Calculated properties

optB88-vdW predicts that a sheet of NbSSe (R3m) (4 layers) has a calculated band gap of 0.00 eV.
BLYP gives a neutral Pt vacancy defect ($\mathrm{Vac_{Pt}}$) in Sr$_{2}$PtAgAs$_{2}$ (P$\bar{6}$m2) (24-site supercell) (remark: doubtful: the average over energy may be far from the value at the Fermi level itself, and can even change the other way) a density of states within about 0.4 eV of the Fermi level of 0.272 states/eV per atom.
PBEsol predicts that a N atom occupying a B lattice site ($\mathrm{N_{B}}$) in MoAlB MAB phase (1-in-10 replacement) has a density of states within about 0.4 eV of the Fermi level of 0.261 states/eV per atom.
PBEsol gives the (010) facet of orthorhombic NiGe (thickness t = 6.9 Å) a density of states within about 0.4 eV of the Fermi level of 0.521 states/eV per atom.
PBEsol gives Si$_{5}$Ge$_{2}$Sn$_{3}$ (Cm) a mean distance from Si to its 4 nearest neighbours of 2.449 Å.
LDA gives an isolated sheet of 3R-MoS$_{2}$ (thickness of 4 layers) a calculated band gap of 0.80 eV.
PET-OMat-S+D3(BJ) (machine-learned potential) predicts that a Sn atom occupying a Sb lattice site ($\mathrm{Sn_{Sb}}$) in Sb$_{2}$Te$_{3}$ (R$\bar{3}$m) (1-in-14 doping, with -1% equibiaxial strain parallel to (0001)) has a substitution energy of -0.47 eV.
rVV10 gives the (11$\bar{2}$0) facet of MgS$_{2}$ (R$\bar{3}$m) (thickness t = 9.8 Å) an ionization potential of 5.11 eV.